Al2O3/In0.5Ga0.5As(110), As atom (bonded to 2 Ga at 2.46 Å and 1 In at 2.67 Å; 2.5 Å from the defect's centre; 0.5 Å into the In0.5Ga0.5As from the interface) at a Ga dangling bond (backed by three As) (charge +1; 1.3 Å into the In0.5Ga0.5As from the interface) in a stack | HSE06 (remark: one small model of the interface; the alloy is an ordered stand-in) | ground-state As partial charge from intrinsic atomic orbitals -0.26 e
pseudomorphic Al0.25Ga0.75As on GaAs(001), As atom (bonded to 4 Ga at 2.45 to 2.46 Å; 9.2 Å into the GaAs from the interface) in a stack | HSE06 (remark: one small model of the interface; the alloy is an ordered stand-in) | ground-state As partial charge from intrinsic atomic orbitals -0.08 e